{"compound": "trigonal Mo1 Nb1 Se3 Te1", "space_group": "P3m1", "system": "+1% biaxial strain parallel to (0001)", "method": "r2SCAN+D3(BJ)", "density of states within about 0.2 eV of the Fermi energy [states/eV per atom]": 0.508, "energy relative to the unstrained structure [meV atom⁻¹]": 2.340, "average in-plane stress (tensile positive) [GPa]": 1.859}
{"compound": "TbH2", "space_group": "Fm-3m", "system": "-2.25% biaxial strain in the (111) plane", "method": "DFT-PBEsol", "remark": "not the ground state; doubtful: the cells may differ in a second way, such as a distortion that only some of them made, so their differences needn't come from the stated change", "density of states within about 0.2 eV of the Fermi energy [states/eV per atom]": 2.628}